Compound  Space group  Case  Functional  WF [eV]
NaCl-type CeO  -  (001) surface plane, 9.8 Å film  r2SCAN meta-GGA  2.36
Rh2Au3Zn4  P-3m1  (10-10) surface plane, 14.8 Å film  r2SCAN meta-GGA  4.62